First-principles data

When an ordered monolayer of C6H6O (R-OH → RO* + H*, R = phenyl, H* on a surface anion) on bare tetragonal SrTiO3(001), TiO2-ended (areal density 3.3 nm⁻², 1-molecule supercell) is calculated with BEEF-vdW on rev-vdW-DF2 geometries (remark: not checked against measurements), the per-molecule reaction energy ΔEr (from the uncoated surface and gaseous reactant, ΔEr < 0 favorable) is -1.33 eV.
When an ordered monolayer of the carboxylic acid C11H5F17O2 (R-COOH → RCOO* + ½ H2, R = 1H,1H,2H,2H-perfluorodecyl) on bare Re(0001) (3.05 molecules per nm², 1 per cell) is calculated with r2SCAN+rVV10 on rev-vdW-DF2 geometries (remark: not checked against measurements), the per-molecule reaction energy ΔEr (from the uncoated surface and gaseous reactant, ΔEr < 0 favorable) is -2.43 eV and the substrate workfunction (WF) before SAM deposition is 5.17 eV.
We ran optB88-vdW on rev-vdW-DF2 geometries on an ordered monolayer of the phosphonic acid C7H9O3P (R-PO(OH)2 → RPO3H* + H*, R = benzyl, H* on a surface anion) on adsorbate-free rutile-type SnO2(110) (areal density 2.33 nm⁻², 1-molecule supercell) (remark: not checked against measurements; sensitive to the slab's thickness; protons moved, so the layer isn't quite the equation's product) and found that its per-molecule reaction energy ΔEr (from the uncoated surface and gaseous reactant, ΔEr < 0 favorable) is -4.24 eV.
We ran r2SCAN+rVV10 on rev-vdW-DF2 geometries on an ordered monolayer of the sulfonic acid C8H18O3S (R-SO3H → RSO3* + H*, R = octyl, H* on a surface anion) on bare wurtzite ZnO(10-10) (2.98 molecules per nm², 1 per cell) (remark: not checked against measurements) and found that its per-molecule reaction energy ΔEr (from the uncoated surface and gaseous reactant, ΔEr < 0 favorable) is -3.60 eV.
When an ordered monolayer of the phosphonic acid C2H7O3P (R-PO(OH)2 → RPO3H* + H*, R = ethyl, H* on a surface anion) on adsorbate-free rutile-type TiO2(110) (areal density 2.61 nm⁻², 1-molecule supercell) is calculated with r2SCAN+rVV10 on rev-vdW-DF2 geometries (remark: not checked against measurements; sensitive to the slab's thickness), the per-molecule reaction energy ΔEr (from the uncoated surface and gaseous reactant, ΔEr < 0 favorable) is -2.96 eV.
When an ordered monolayer of the carboxylic acid C11H5F17O2 (R-COOH → RCOO* + ½ H2, R = 1H,1H,2H,2H-perfluorodecyl) on clean ZrN(100) surface (areal density 3.18 nm⁻², 2-molecule supercell) is calculated with rev-vdW-DF2 (remark: not checked against measurements), the per-molecule reaction energy ΔEr (from the uncoated surface and gaseous reactant, ΔEr < 0 favorable) is -3.50 eV, the SAM formation energy per area vs the unfunctionalized surface and gas-phase precursor (favorable when negative) is -11.1 eV/nm² and the substrate workfunction (WF) before SAM deposition is 2.73 eV.
We ran rev-vdW-DF2 on an ordered monolayer of the thiol C8H18S (R-SH → RS* + H*, R = octyl, H* on a surface anion) on adsorbate-free rutile-type GeO2(110) (areal density 2.8 nm⁻², 1-molecule supercell) (remark: not checked against measurements; sensitive to the slab's thickness) and found that its per-molecule reaction energy ΔEr (from the uncoated surface and gaseous reactant, ΔEr < 0 favorable) is -2.06 eV and its SAM formation energy per area vs the unfunctionalized surface and gas-phase precursor (favorable when negative) is -5.8 eV/nm².
When an ordered monolayer of the phosphonic acid C11H26NO3P (R-PO(OH)2 → RPO3H* + ½ H2, R = 11-aminoundecyl) on clean nickel (111) surface (areal density 4.81 nm⁻², 1-molecule supercell) is calculated with r2SCAN+rVV10 on rev-vdW-DF2 geometries (remark: not checked against measurements), the per-molecule reaction energy ΔEr (from the uncoated surface and gaseous reactant, ΔEr < 0 favorable) is -2.81 eV and the substrate workfunction (WF) before SAM deposition is 5.02 eV.
When an ordered monolayer of the thiol C12H26S (R-SH → RS* + ½ H2, R = dodecyl) on clean TiC(100) surface (areal density 5.36 nm⁻², 1-molecule supercell) is calculated with BEEF-vdW on rev-vdW-DF2 geometries (remark: not checked against measurements), the per-molecule reaction energy ΔEr (from the uncoated surface and gaseous reactant, ΔEr < 0 favorable) is -0.96 eV and the substrate workfunction (WF) before SAM deposition is 4.64 eV.
We ran rev-vdW-DF2 on an ordered monolayer of the sulfonic acid C10H5F17O3S (R-SO3H → RSO3* + H*, R = 1H,1H,2H,2H-perfluorodecyl, H* on a surface anion) on clean MgO(100) surface (areal density 2.84 nm⁻², 1-molecule supercell) (remark: not checked against measurements) and found that its per-molecule reaction energy ΔEr (from the uncoated surface and gaseous reactant, ΔEr < 0 favorable) is -2.71 eV and its SAM formation energy per area vs the unfunctionalized surface and gas-phase precursor (favorable when negative) is -7.7 eV/nm².
We ran rev-vdW-DF2 on an ordered monolayer of the carboxylic acid C8H8O2 (R-COOH → RCOO* + ½ H2, R = benzyl) on clean cobalt (0001) surface (areal density 3.17 nm⁻², 1-molecule supercell) (remark: not checked against measurements) and found that its per-molecule reaction energy ΔEr (from the uncoated surface and gaseous reactant, ΔEr < 0 favorable) is -1.44 eV, its SAM formation energy per area vs the unfunctionalized surface and gas-phase precursor (favorable when negative) is -4.6 eV/nm² and its substrate workfunction (WF) before SAM deposition is 5.23 eV.
We ran rev-vdW-DF2 on an ordered monolayer of the thiol C6H6S (R-SH → RS* + ½ H2, R = phenyl) on clean niobium (110) surface (areal density 4.34 nm⁻², 2-molecule supercell) (remark: not checked against measurements) and found that its per-molecule reaction energy ΔEr (from the uncoated surface and gaseous reactant, ΔEr < 0 favorable) is -3.06 eV, its SAM formation energy per area vs the unfunctionalized surface and gas-phase precursor (favorable when negative) is -13.3 eV/nm² and its substrate workfunction (WF) before SAM deposition is 4.70 eV.
We ran BEEF-vdW on rev-vdW-DF2 geometries on an ordered monolayer of the carboxylic acid C12H24O2 (R-COOH → RCOO* + ½ H2, R = undecyl) on clean iridium (111) surface (areal density 4.49 nm⁻², 2-molecule supercell) (remark: not checked against measurements; a thicker slab probably binds a little more strongly) and found that its per-molecule reaction energy ΔEr (from the uncoated surface and gaseous reactant, ΔEr < 0 favorable) is -1.14 eV.
When an ordered monolayer of the phosphonic acid C12H27O3P (R-PO(OH)2 → RPO3* + H2, R = dodecyl) on clean aluminum (111) surface (areal density 3.63 nm⁻², 1-molecule supercell) is calculated with BEEF-vdW on rev-vdW-DF2 geometries (remark: not checked against measurements; a thicker slab binds a little more weakly), the per-molecule reaction energy ΔEr (from the uncoated surface and gaseous reactant, ΔEr < 0 favorable) is -3.84 eV.
We ran rev-vdW-DF2 on an ordered monolayer of the phosphonic acid C6H7O3P (R-PO(OH)2 → RPO3H* + H*, R = phenyl, H* on a surface anion) on bare La2O3(0001) in its hexagonal polymorph (areal density 3.74 nm⁻², 2-molecule supercell) (remark: not checked against measurements; protons moved, so the layer isn't quite the equation's product; includes a rearrangement of the surface) and found that its per-molecule reaction energy ΔEr (from the uncoated surface and gaseous reactant, ΔEr < 0 favorable) is -3.80 eV and its SAM formation energy per area vs the unfunctionalized surface and gas-phase precursor (favorable when negative) is -14.2 eV/nm².
When an ordered monolayer of the phosphonic acid C10H6F17O3P (R-PO(OH)2 → RPO3* + H2, R = 1H,1H,2H,2H-perfluorodecyl) on bare Ag(111) (3.47 molecules per nm², 1 per cell) is calculated with r2SCAN+rVV10 on rev-vdW-DF2 geometries (remark: not checked against measurements), the per-molecule reaction energy ΔEr (from the uncoated surface and gaseous reactant, ΔEr < 0 favorable) is -1.02 eV and the substrate workfunction (WF) before SAM deposition is 4.51 eV.
We ran optB88-vdW on rev-vdW-DF2 geometries on an ordered monolayer of the phosphonic acid C12H24F3O3P (R-PO(OH)2 → RPO3H* + ½ H2, R = 12,12,12-trifluorododecyl) on clean copper (100) surface (areal density 4.51 nm⁻², 2-molecule supercell) (remark: not checked against measurements) and found that its per-molecule reaction energy ΔEr (from the uncoated surface and gaseous reactant, ΔEr < 0 favorable) is -3.22 eV.
When an ordered monolayer of the carboxylic acid C5H10O2 (R-COOH → RCOO* + ½ H2, R = butyl) on bare Ru(10-10) (3.49 molecules per nm², 2 per cell) is calculated with r2SCAN+rVV10 on rev-vdW-DF2 geometries (remark: not checked against measurements), the per-molecule reaction energy ΔEr (from the uncoated surface and gaseous reactant, ΔEr < 0 favorable) is -2.20 eV and the substrate workfunction (WF) before SAM deposition is 4.83 eV.
We ran rev-vdW-DF2 on an ordered monolayer of the carboxylic acid C19H38O2 (R-COOH → RCOO* + H*, R = octadecyl, H* on a surface anion) on bare β-Ga2O3(010) (areal density 1.46 nm⁻², 1-molecule supercell) (remark: not checked against measurements; the uncoated surface has a lower, rebuilt form) and found that its per-molecule reaction energy ΔEr (from the uncoated surface and gaseous reactant, ΔEr < 0 favorable) is -4.38 eV and its SAM formation energy per area vs the unfunctionalized surface and gas-phase precursor (favorable when negative) is -6.4 eV/nm².
We ran rev-vdW-DF2 on an ordered monolayer of the amine C8H19N (R-NH2 → RNH2*, R = octyl) on clean AlN(10-10) surface (areal density 2.59 nm⁻², 2-molecule supercell) (remark: not checked against measurements; protons moved, so the layer isn't quite the equation's product) and found that its per-molecule reaction energy ΔEr (from the uncoated surface and gaseous reactant, ΔEr < 0 favorable) is -3.10 eV and its SAM formation energy per area vs the unfunctionalized surface and gas-phase precursor (favorable when negative) is -8.0 eV/nm².
We ran rev-vdW-DF2 on an ordered monolayer of the carboxylic acid C11H5F17O2 (R-COOH → RCOO* + ½ H2, R = 1H,1H,2H,2H-perfluorodecyl) on clean platinum (111) surface (areal density 2.5 nm⁻², 1-molecule supercell) (remark: not checked against measurements) and found that its per-molecule reaction energy ΔEr (from the uncoated surface and gaseous reactant, ΔEr < 0 favorable) is -0.85 eV, its SAM formation energy per area vs the unfunctionalized surface and gas-phase precursor (favorable when negative) is -2.1 eV/nm² and its substrate workfunction (WF) before SAM deposition is 5.99 eV.
We ran r2SCAN+rVV10 on rev-vdW-DF2 geometries on an ordered monolayer of the phosphonic acid C12H24F3O3P (R-PO(OH)2 → RPO3H* + ½ H2, R = 12,12,12-trifluorododecyl) on clean gold (111) surface (areal density 3.43 nm⁻², 1-molecule supercell) (remark: not checked against measurements; without the herringbone reconstruction) and found that its per-molecule reaction energy ΔEr (from the uncoated surface and gaseous reactant, ΔEr < 0 favorable) is -1.54 eV and its substrate workfunction (WF) before SAM deposition is 5.26 eV.
When an ordered monolayer of the amine C6H7N (R-NH2 → RNH2*, R = phenyl) on (-111) face of bare monoclinic ZrO2 (areal density 4.51 nm⁻², 2-molecule supercell) is calculated with r2SCAN+rVV10 on rev-vdW-DF2 geometries (remark: not checked against measurements), the per-molecule reaction energy ΔEr (from the uncoated surface and gaseous reactant, ΔEr < 0 favorable) is -1.32 eV.
When an ordered monolayer of the thiol C6H6S (R-SH → RS* + ½ H2, R = phenyl) on bare WC(0001), ending in W (3.9 molecules per nm², 2 per cell) is calculated with BEEF-vdW on rev-vdW-DF2 geometries (remark: not checked against measurements; a ring has leant over, and binds through its carbons), the per-molecule reaction energy ΔEr (from the uncoated surface and gaseous reactant, ΔEr < 0 favorable) is -2.25 eV.